Calculated properties

yttrium platinum aluminum germanide (Y<sub>2</sub>PtAl<sub>6</sub>Ge<sub>4</sub>) in No. 166 was studied in DFT (r2SCAN), where its plasma frequency equals 3.78 eV, its square root of the mean-square Fermi velocity equals 7.43 ×10⁵ m/s, its ρλ equals 26.9 ×10⁻¹⁶ Ω m², its ħω_p,min equals 1.70 eV, its maximum Drude plasma frequency equals 4.47 eV and its product of resistivity and electron mean free path along the most favourable axis equals 19.5 ×10⁻¹⁶ Ω m².

the Ba-Ag-Au compound Ba<sub>3</sub>Ag<sub>9</sub>Au<sub>2</sub> in No. 71 was studied in DFT (r2SCAN), where its absorption cross section per unit volume of a small sphere in water from 400 to 700 nm equals 33 μm²/μm³ and its absorption cross section per unit volume of a small sphere in water from 700 to 1350 nm equals 6.3 μm²/μm³.

gallium chloride (GaCl<sub>4</sub>) in No. 12 was studied in r²SCAN + SOC, where its valence-band spin splitting Δ<sub>v</sub> equals 0.00 meV, its valence-band spin-splitting strength α<sub>v</sub> equals 0.00 eV Å, its conduction-band spin splitting equals 0.00 meV and its spin-splitting coefficient α<sub>CB</sub> equals 0.00 eV Å.

the Cr-Ir-Ga compound CrIrGa<sub>2</sub> in No. 225 was studied in DFT (r2SCAN), where its mean Bader effective charge Q<sub>B</sub> of Cr equals 0.76 e, its mean Bader effective charge Q<sub>B</sub> of Ir equals -1.50 e and its mean Bader effective charge Q<sub>B</sub> of Ga equals 0.37 e.